Calculated properties

Measurements on K2O (Fm-3m) find a formation enthalpy of -361.5 kJ/mol (298 K).
Q: What does r2SCAN give for K2O (No. 62)?
A: The formation energy is -1.14 eV/atom.

Task: estimate the DD-r2SCANH with spin-orbit coupling result for AgHgNO3 (No. 44).
Answer: calculated E_g 3.04 eV

In experiments on Ta2O5 (phase not stated), the electronic permittivity is 4.8.
Task: estimate the r2SCAN result for Ta2O5 (No. 65).
Answer: electronic contribution to the dielectric constant 4.89, lowest optical phonon frequency -36 cm^-1, maximum phonon frequency ω_max at Γ (with NAC) 1008 cm^-1, largest principal refractive index 2.44 and maximum principal-axis Born charge Z* for Ta 9.81 e

Task: estimate the r2SCAN result for AcB6 (Im-3m).
Answer: minimum plasma frequency over polarization directions 6.97 eV, solar absorptivity of a planar surface 28 %, −ε′/ε″ (555 nm) 1.49, R at 555 nm 76 %, visible light transmittance of a film 10 nm thick 36 % and absolute reflectance anisotropy between polarizations at 555 nm 0 points